Calculated properties

PuH2Br6 in C2/c was studied in r²SCAN+rVV10, where its sizes of spin moments (with spin-orbit coupling, Pu) equals 3.79 μB.

Within r²SCAN+U, Li4Cu3Cr3Sb2O16 in Cm is found to have a sizes of spin moments (with spin-orbit coupling, Cu) of 0.91 μB, a sizes of spin moments (with spin-orbit coupling, Cr) of 2.25 μB and a net spin moment (with spin-orbit coupling) of 3.00 μB per formula unit.

Within r²SCAN+U+rVV10, Cs2MnAuBr6 in I4/mmm is found to have a sizes of spin moments (with spin-orbit coupling, Mn) of 4.33 μB, a sizes of spin moments (with spin-orbit coupling, Au) of 0.31 μB and a net spin moment (with spin-orbit coupling) of 4.01 μB per formula unit.

Within r2SCAN, TiPtIn in P-62m is found to have a sizes of spin moments (with spin-orbit coupling, Ti) of 0.56 μB.

Sc3Co2RuSn3 in P-62m was studied in r2SCAN, where its sizes of spin moments (with spin-orbit coupling, Co) equals 1.28 μB.

Within r²SCAN+rVV10, Ag2ReBr6 in R-3 is found to have a sizes of spin moments (with spin-orbit coupling, Re) of 1.88 μB.

Within r²SCAN+rVV10, C12H12NaO12Yb in C2221 is found to have a sizes of spin moments (with spin-orbit coupling, Yb) of 0.87 μB and a net spin moment (with spin-orbit coupling) of 0.92 μB per formula unit.

Within r²SCAN+U, NiCmO3 in Pnma is found to have a sizes of spin moments (with spin-orbit coupling, Ni) of 1.30 μB, a sizes of spin moments (with spin-orbit coupling, Cm) of 6.07 μB and a net spin moment (with spin-orbit coupling) of 7.83 μB per formula unit.